Simulation summary

Task: estimate the r2SCAN result for cubic ScAuGe (space group F-43m, cubic).
Answer: highest Γ-point phonon frequency of the simulation cell 250.2 1/cm